α-cristobalite SiO2(101) surface with 4.9 NH2/nm², band of the Hf-N stretch of N bonded to two C and Hf (mixed with the rock of NH2 bonded to Hf and Si; the lower in wavenumber of 2 such; one mode per cell) at the reacting site after the step N-H* + Hf(NEtMe)4 → N-Hf(NEtMe)3* + HNEtMe, cell covering 1.6 square nanometres
functional: r²SCAN+rVV10
remark: one of several forms of this termination; the product may have lower forms; less sure, as it couples to atoms that were held
share of the named motion in the band: 22 %